DFT results

Calculations on Ta(NtBu)(NEt2)3 adsorbed on bare cubic TaN(100), distorted (coverage 0.43 per nm², intact) with vdW-DF2 (remark: the thin slab distorts; the surface is metastable, as it has a lower form) yield a shortest adsorbate–surface Ta–N distance of 1.94 Å.